Computed values

Ga4AsBi3 (R3m, No. 160)
functional: rVV10
DOS within ~0.2 eV of EF: 0.120 states/eV per atom

SrCu2Sn (R-3m, No. 166)
functional: MACE-MPA-0 (machine-learned potential)
elastic constant C44: 17.02 GPa
polycrystalline Poisson's ratio ν (Hill average): 0.273
isotropic aggregate VP: 3.777 km s⁻¹
aggregate shear-wave velocity VS: 2.110 km s⁻¹
Debye temperature derived from elastic moduli: 243.4 K

Cd2Si2AsP3 (C2)
functional: DFT-HSE06
atomic volume: 21.9 Å3/atom

Lu2Zn2Al4SiGe (Amm2, No. 38)
functional: DFT-HSE06
theoretical VBM–CBM gap: 0.00 eV